Relaxed structures from a DFT study of tricarbonyl(2,3-dimethylbutadiene)ruthenium adsorbed on Co(0001), with a full layer of H in fcc hollows

They can include metastable forms and reference structures, such as a clean host or a free molecule. Learned potentials proposed many of the starting structures, and made any amorphous part.

A slab (C9Co64H26O3Ru, net moment 115.7 μB), relaxed in r2SCAN+rVV10 with the first 32 atoms held:
103
Lattice="9.8533 0 0 -4.9267 8.5332 0 0 0 28" pbc="T T F"
Co 0 1.422 5
Co 2.463 1.422 5
Co 4.927 1.422 5
Co 7.39 1.422 5
Co -1.232 3.555 5
Co 1.232 3.555 5
Co 3.695 3.555 5
Co 6.158 3.555 5
Co -2.463 5.689 5
Co 0 5.689 5
Co 2.463 5.689 5
Co 4.927 5.689 5
Co -3.695 7.822 5
Co -1.232 7.822 5
Co 1.232 7.822 5
Co 3.695 7.822 5
Co 1.232 0.711 7.001
Co 3.695 0.711 7.001
Co 6.158 0.711 7.001
Co 8.622 0.711 7.001
Co 0 2.844 7.001
Co 2.463 2.844 7.001
Co 4.927 2.844 7.001
Co 7.39 2.844 7.001
Co -1.232 4.978 7.001
Co 1.232 4.978 7.001
Co 3.695 4.978 7.001
Co 6.158 4.978 7.001
Co -2.463 7.111 7.001
Co 0 7.111 7.001
Co 2.463 7.111 7.001
Co 4.927 7.111 7.001
Co -0.025 1.437 9.054
Co 2.438 1.437 9.053
Co 4.901 1.437 9.053
Co 7.364 1.436 9.052
Co -1.257 3.57 9.053
Co 1.205 3.57 9.055
Co 3.67 3.57 9.053
Co 6.133 3.57 9.054
Co -2.488 5.702 9.055
Co -0.025 5.703 9.054
Co 2.437 5.701 9.054
Co 4.9 5.703 9.055
Co -3.721 7.836 9.053
Co -1.258 7.836 9.054
Co 1.206 7.836 9.052
Co 3.67 7.836 9.053
Co 1.203 0.727 11.036
Co 3.673 0.721 11.027
Co 6.124 0.734 11.039
Co 8.603 0.725 11.024
Co -0.022 2.86 11.039
Co 2.434 2.861 11.035
Co 4.909 2.855 11.036
Co 7.359 2.853 11.035
Co -1.252 4.994 11.039
Co 1.206 4.987 11.036
Co 3.667 4.994 11.043
Co 6.132 4.994 11.026
Co -2.487 7.12 11.038
Co -0.031 7.127 11.038
Co 2.445 7.117 11.025
Co 4.9 7.125 11.046
H 2.436 0.01 11.945
H 7.362 0.011 11.927
H 3.672 2.15 11.941
H 7.375 4.273 11.943
H 1.208 6.411 11.945
H 4.91 0.011 11.969
H 9.833 0.01 11.967
H 1.212 2.143 11.968
H 6.138 2.146 11.985
H 8.599 2.15 11.951
H -0.023 4.277 11.971
H 2.443 4.279 11.97
H 4.897 4.273 11.951
H -1.255 6.412 11.974
H 3.676 6.412 11.978
H 6.136 6.417 11.963
H 8.027 0.754 14.006
H 1.628 7.823 13.995
O 2.916 1.143 14.491
O 6.218 4.395 14.498
H -1.079 2.072 14.917
H 0.261 7.115 14.861
C 8.399 1.05 14.986
C 1.294 7.452 14.962
C 3.857 1.472 15.06
C 5.877 3.458 15.067
H 9.252 0.405 15.225
H 1.903 6.575 15.209
C 7.363 0.936 16.063
Ru 5.379 1.94 16.116
C 1.418 8.472 16.052
H -0.388 7.863 17.047
H 7.997 2.718 17.084
C 0.471 8.52 17.134
C 7.322 1.873 17.153
C 4.456 2.872 17.504
H 5.741 0.13 18.151
H 7.159 1.522 18.165
O 3.931 3.4 18.374

A slab (C9Co64H26O3Ru, net moment 115.7 μB), relaxed in r2SCAN+rVV10 with the first 32 atoms held:
103
Lattice="9.8533 0 0 -4.9267 8.5332 0 0 0 28" pbc="T T F"
Co 0 1.422 5
Co 2.463 1.422 5
Co 4.927 1.422 5
Co 7.39 1.422 5
Co -1.232 3.555 5
Co 1.232 3.555 5
Co 3.695 3.555 5
Co 6.158 3.555 5
Co -2.463 5.689 5
Co 0 5.689 5
Co 2.463 5.689 5
Co 4.927 5.689 5
Co -3.695 7.822 5
Co -1.232 7.822 5
Co 1.232 7.822 5
Co 3.695 7.822 5
Co 1.232 0.711 7.001
Co 3.695 0.711 7.001
Co 6.158 0.711 7.001
Co 8.622 0.711 7.001
Co 0 2.844 7.001
Co 2.463 2.844 7.001
Co 4.927 2.844 7.001
Co 7.39 2.844 7.001
Co -1.232 4.978 7.001
Co 1.232 4.978 7.001
Co 3.695 4.978 7.001
Co 6.158 4.978 7.001
Co -2.463 7.111 7.001
Co 0 7.111 7.001
Co 2.463 7.111 7.001
Co 4.927 7.111 7.001
Co 4.903 1.436 9.049
Co 3.67 3.571 9.048
Co -0.025 1.437 9.055
Co 2.438 1.436 9.052
Co 7.366 1.438 9.055
Co -1.256 3.571 9.055
Co 1.205 3.571 9.053
Co 6.136 3.572 9.051
Co -2.488 5.704 9.055
Co -0.026 5.704 9.055
Co 2.437 5.705 9.054
Co 4.904 5.704 9.054
Co -3.72 7.837 9.055
Co -1.256 7.835 9.054
Co 1.207 7.836 9.054
Co 3.67 7.837 9.057
Co 1.206 0.726 11.039
Co 3.671 0.721 11.024
Co 6.137 0.725 11.034
Co 8.598 0.724 11.039
Co -0.024 2.86 11.038
Co 2.432 2.861 11.023
Co 4.91 2.863 11.019
Co 7.364 2.86 11.038
Co -1.257 4.993 11.042
Co 1.204 4.995 11.035
Co 3.672 4.996 11.03
Co 6.135 4.991 11.038
Co -2.487 7.125 11.038
Co -0.023 7.124 11.038
Co 2.439 7.126 11.043
Co 4.902 7.126 11.039
H 3.684 2.155 11.915
H 2.443 4.288 11.942
H 2.436 0.012 11.959
H 4.913 0.011 11.952
H 7.368 0.014 11.969
H 9.834 0.013 11.968
H 1.207 2.141 11.962
H 6.13 2.144 11.953
H 8.6 2.147 11.961
H -0.018 4.279 11.968
H 4.901 4.275 11.952
H 7.367 4.278 11.97
H -1.253 6.416 11.969
H 1.211 6.412 11.969
H 3.675 6.411 11.969
H 6.138 6.412 11.962
H 3.484 1.022 13.978
H 2.528 2.76 13.968
H 7.081 2.247 14.191
H 5.505 5.139 14.183
C 4.259 1.046 14.736
C 2.956 3.412 14.72
H 4.753 0.091 14.885
C 5.071 2.222 14.905
C 4.382 3.472 14.899
H 2.412 4.341 14.856
C 6.548 2.114 15.14
C 5.079 4.781 15.127
H 6.805 1.124 15.519
H 4.374 5.536 15.474
H 6.925 2.859 15.838
H 5.892 4.71 15.849
O 0.797 0.723 16.51
C 1.807 1.263 16.548
Ru 3.484 2.173 16.459
C 4.472 1.135 17.728
C 3.142 3.579 17.712
O 2.932 4.448 18.427
O 5.083 0.494 18.453
